* PbSeO3 (P21/m): PBEsol average distance from the Pb site to its 7 nearest neighbors 2.679 Å